Calculated properties

Calculations on orthorhombic perovskite GaHoO₃ with r2SCAN+rVV10 yield a bulk modulus of 212 GPa.
With r2SCAN+U, we obtain for MgTa₄VO₁₂ (magnesium tantalum vanadium oxide) in P1 a bulk modulus of 125 GPa.
With DFT (r2SCAN), we obtain for Sm₂Fe₅Co₁₂C (samarium iron cobalt carbide) in C2/m a bulk modulus of 148 GPa.
With r2SCAN+U, we obtain for K₂CoO₂ (potassium cobalt oxide) in P2₁/c a bulk modulus of 35 GPa.
With r2SCAN+rVV10, we obtain for Ra₃BiO (radium bismuth oxide) in Pm-3m a bulk modulus of 37 GPa.
With DFT (r2SCAN), we obtain for TiNbC₂ (titanium niobium carbide) in R-3m a bulk modulus of 287 GPa.
Calculations on In₂CdGeAs₄ in I-42m with r2SCAN+rVV10 yield a bulk modulus of 62 GPa.
With r2SCAN+rVV10, we obtain for KCdAs (potassium cadmium arsenide) in P4/nmm a bulk modulus of 33 GPa.
With DFT (r2SCAN), we obtain for the Rh-Zn compound Rh₃Zn₄ in I4/mmm a bulk modulus of 175 GPa.
With DFT (r2SCAN), we obtain for CaV₄S₈ (calcium vanadium sulfide) in F-43m a bulk modulus of 64 GPa.
Calculations on cubic double perovskite MoCaBa₂O₆ with DFT (r2SCAN) yield a bulk modulus of 123 GPa.
Calculations on VP₂O₇ in C2/c with r2SCAN+U yield a bulk modulus of 33 GPa.
Calculations on In₂SbTe in P4/mmm with DFT (r2SCAN) yield a bulk modulus of 52 GPa.
With DFT (r2SCAN), we obtain for Heusler InZrCu₂ a bulk modulus of 130 GPa.
With r2SCAN+rVV10, we obtain for zinc tetracyanoborate in P-3m1 a bulk modulus of 22 GPa.
Calculations on AlInSeS₂ in P6₁ with r2SCAN+rVV10 yield a bulk modulus of 35 GPa.
With DFT-PBEsol, we obtain for Sm₃TiSb₅ (samarium titanium antimonide) in P6₃/mcm a bulk modulus of 75 GPa.
In the lab, Ca5(PO4)3F (P63/m) shows a bulk modulus of 94 GPa (fluorapatite, mineral, ultrasonic). With DFT (r2SCAN), we obtain for Ca5(PO4)3F in P63/m a bulk modulus of 95 GPa.
With r2SCAN+rVV10, we obtain for ordered Mg₀.₂Zn₀.₈Te in I-4m2 a bulk modulus of 49 GPa.
With DFT (r2SCAN), we obtain for orthorhombic calcium hafnate a bulk modulus of 170 GPa.
With r2SCAN+rVV10, we obtain for ordered YSe₀.₈S₀.₂ in R-3m a bulk modulus of 89 GPa.
With DFT (r2SCAN), we obtain for HoPtGe (holmium platinum germanide) in Pnma a bulk modulus of 136 GPa.
With DFT (r2SCAN), we obtain for Ba₃OTe₂ in Pnma a bulk modulus of 29 GPa.
Calculations on Cd₃BeSe₄ (cadmium beryllium selenide) in I-42m with DFT (r2SCAN) yield a bulk modulus of 57 GPa.
Calculations on the Sc-Cu-Ga compound Sc₂CuGa₃ in Pmm2 with DFT (r2SCAN) yield a bulk modulus of 96 GPa.
Experimentally, Cs2S2O6 (hexagonal) has a bulk modulus of 14.97 GPa (293 K, adiabatic, Hill average of single-crystal constants, optical). With DFT (r2SCAN), we obtain for Cs2S2O6 in P63mc a bulk modulus of 15 GPa.
With DFT (r2SCAN), we obtain for Ti₂PbSi₃ (titanium lead silicide) in Pmmn a bulk modulus of 98 GPa.
With r2SCAN+rVV10, we obtain for CuIn₅S₈ (copper indium sulfide) in C2 a bulk modulus of 38 GPa.
With DFT (r2SCAN), we obtain for Y₅Ir₂O₁₂ (yttrium iridium oxide) in C2/m a bulk modulus of 164 GPa.
Calculations on Tm₂MgGe₂ (thulium magnesium germanide) in P4/mbm with DFT (r2SCAN) yield a bulk modulus of 83 GPa.
With DFT (r2SCAN), we obtain for ordered BeSiAs₁.₅P₀.₅ in C2 a bulk modulus of 88 GPa.
Calculations on zircon-type holmium chromate with r2SCAN+U yield a bulk modulus of 146 GPa.